DFT results

Formula & Space group & Case & Functional & Result \\
\hline
hexagonal boron nitride & - & point defect Cl_i & r²SCAN+rVV10 & distance from the Cl atom to its nearest neighbour, N (charge +1) 2.08 Å; distance from the Cl atom to its nearest neighbour, B (charge 0) 2.21 Å; distance from the Cl atom to its nearest neighbour, B (charge -1) 1.90 Å \\
InAl7N8 & Cm, no. 8 & point defect Cl_i, ordered alloy & DFT-HSE06 & distance from the Cl atom to its nearest neighbour, N (charge +1) 1.68 Å; distance from the Cl atom to its nearest neighbour, N (charge 0) 2.06 Å; distance from the Cl atom to its nearest neighbour, Al (charge -1) 2.08 Å \\